Computed values

Formula	System	Theory	Remark	E_seg (referenced to the film center, negative if favorable) [eV per Al]
slab model of the monoclinic HfO2 (001) surface (P21/c, free-standing, 6 cation layers)	2×1 cell, bare, doped with 2 Al for Hf and 1 O vacancy per 53 Å² cell, dopants in the outermost cation layer	r2SCAN on r2SCAN+rVV10 geometries	the same calculation in r2SCAN+rVV10 missed its lab check	-1.153
free-standing (100) slab of polar orthorhombic (Pca21) ZrO2 with 6 cation layers	polar axis c, 1×2 cell, bare, doped with 1 Al for Zr and 1 interstitial H per 51 Å² cell, dopants in the outermost cation layer	one-shot HSE06 on r2SCAN+rVV10 orbitals and geometries	the same calculation in r2SCAN+rVV10 missed its lab check; the doped film is only metastable; the doped film is only metastable with the dopants in the middle	-1.702